{"formula": "Al7BN8", "sg": "Cm", "case": "Pd in an interstitial position, alloy with ordered site occupancies", "xc": "HSE06", "remark": "this charge state isn't settled", "minimum Pd–N interatomic distance in charge state +4 [Å]": 2.02, "minimum Pd–B interatomic distance in charge state +2 [Å]": 1.99, "minimum Pd–B interatomic distance in charge state +1 [Å]": 1.92, "minimum Pd–B interatomic distance in charge state 0 [Å]": 1.88, "minimum Pd–B interatomic distance in charge state -1 [Å]": 1.94, "minimum Pd–B interatomic distance in charge state -3 [Å]": 1.94}
{"formula": "rutile O2Ti", "case": "Ag at the Ti position, charge -2, spin 1/2, about C2h symmetry, nucleus: Ag with 6 O at 2.10 to 2.30 Å, part of the defect and with the most spin", "xc": "HSE06", "remark": "transition-metal guests' couplings missed their lab check; the orbital term is left out, and may be large", "isotropic hyperfine coupling constant of ¹⁰⁷Ag [MHz]": 86.1, "silver-107 anisotropic hyperfine interaction parameter b (with A∥ = a + 2b) [MHz]": -33.6}
{"formula": "gadolinium- and titanium-doped Pca2_1 Hf0.5Zr0.5O2 with the two dopants on 6.25% and 3.12% of the cation sites respectively and 1.56% of the O sites vacant for charge compensation", "case": "unstressed, one Zr15Hf14Gd2TiO63 special quasi-random structure, single-domain, long axis labelled 1, positive 3 along the polarization relative to the fluorite parent phase", "xc": "PBEsol", "remark": "not checked against measurements", "elastic modulus C11 [GPa]": 349, "elastic modulus C22 [GPa]": 371, "elastic modulus C33 [GPa]": 371, "elastic modulus C23 [GPa]": 128, "elastic modulus C13 [GPa]": 115, "elastic modulus C12 [GPa]": 142}
{"formula": "the reaction Hf(NH2)CpCl2* → Hf(HCl)Cp(NH)Cl* on Hf/N-terminated HfN(100)", "xc": "optB88-vdW//rev-vdW-DF2", "remark": "the same calculation in rev-vdW-DF2 missed its lab check; probably too high; no saddle, and the path may rise further; the top lies below the separated reactants or products", "energy barrier of the proposed pathway from the adsorbed reactant [eV]": 2.70}